Calculations on NpRh3Zn2 (space group P-3m1) with r2SCAN yield a CIE 1976 lightness of 79, a color coordinate a* of -1, a CIE 1976 b* coordinate of 2 and a metric chroma C*ab of 3.

With r2SCAN+rVV10, we obtain for (XeF2)(IF5) (space group #87) an avg. Bader charge (Xe) of 1.27 e, an avg. Bader charge (I) of 3.20 e and an avg. Bader charge (F) of -0.64 e.

Calculations on ScPtAu2 (space group P4mm) with r2SCAN yield a number of electrons in occupied 3d states per Sc atom of 1.8, a Sc 3d-band center vs. EF (occupied states) of -2.99 eV, a number of electrons in occupied 5d states per Pt atom of 9.1, a Pt 5d-band center vs. EF (occupied states) of -3.11 eV, a number of electrons in occupied 5d states per Au atom of 9.7 and an Au 5d-band center vs. EF (occupied states) of -4.83 eV.

With r2SCAN+rVV10, we obtain for Rb3AuPo (space group #176) a dNN(Au–Au) of 2.67 Å, a minimum Rb–Au interatomic distance of 3.31 Å and a minimum Rb–Po interatomic distance of 3.75 Å.